DFT results

According to PBEsol, MoMnGaC (P-3m1) has a bulk modulus B of 189 GPa. At the r2SCAN level, a neutral Ba vacancy in BaCF2MnO3 (P63/m, #176) (supercell of 48 atoms) (remark: doubtful: the cell's symmetry or starting geometry may have kept it from a lower structure) shows a highest spin moment of any atom of 3.976 μB. According to r2SCAN, the AuGaZr (11-20) surface (P63mc, #186) (film 6.5 angstroms in thickness) has a surface energy γ of 1.83 J/m². According to PBEsol, an Au atom occupying a Hg lattice site in HgMg3Se4 (Pmn21, #31) (substituted fraction x = 1/4) has a net spin magnetization integrated over the cell of 1 μB and a highest spin moment of any atom of 0.232 μB. According to PBEsol, a S atom occupying a P lattice site (9-fold site) in Co6MgP4 (P-6m2, #187) (substituted fraction x = 1/12) has a density of states within about 0.4 eV of the Fermi energy of 0.574 states/eV per atom. According to r²SCAN+SOC, Hf substituting for Zr in ZrV2Ga4 (I4/mmm) (1 in 4) (remark: doubtful: it includes the strain energy of another functional's geometry) has a substitution energy E_sub of 0.40 eV. According to RS-DDH, a neutral Si antisite on the Ge site in GeSi2 (I41/amd, #141) (supercell of 30 atoms) has a calculated largest gap near E_F of 0.922 eV and a calculated gap between the highest occupied and lowest unoccupied levels of 0.922 eV. At the LDA level, a Pb atom occupying a Ga lattice site in As2GaK2Li (Cmce, #64) (substituted fraction x = 1/4) (remark: doubtful) shows a net spin magnetization integrated over the cell of 0.355 μB and a highest spin moment of any atom of 0.054 μB.